Y6Zn3HgIn2 [I4mm] was studied in PET-OMat-S (machine-learned potential), where its average volume per atom equals 24.7 Å^3/atom.
Within HSE06, RbIBr2 [R-3m] (lattice parameters set to CsIBr2 values) is found to have a computed E_gap of 2.96 eV.
BaGa2Se2Te2 [Cccm] was studied in r2SCAN+D3(BJ)-ATM, where its computed E_gap equals 1.40 eV.
Within r²SCAN, YAl [Pm-3m] is found to have a density of states within about 0.2 eV of the Fermi energy of 0.329 states/eV per atom, a Fermi velocity averaged over the Fermi surface of 6.075 10⁵ m/s, a GH of 39.77 GPa, a Hill-averaged Young's modulus of 99.68 GPa, an elastic stiffness constant C11 of 88.76 GPa and an elastic stiffness constant C12 of 56.60 GPa.
Within PET-OMat-S (machine-learned potential), Cd2HgS3 [P6_3mc] is found to have a formation energy from the elements of -0.47 eV atom⁻¹.
Within AM05, Al3BP3Sb [Pmm2] (remark: doubtful: it includes the strain energy of another functional's geometry) is found to have a formation energy from the elements of -0.14 eV atom⁻¹.
RhPt2Mg3 [P4/mmm] was studied in rVV10, where its formation energy from the elements equals -0.76 eV atom⁻¹.
MgHg5Se4Te2 [P3m1] was studied in SG4, where its average volume per atom equals 30.4 Å^3/atom.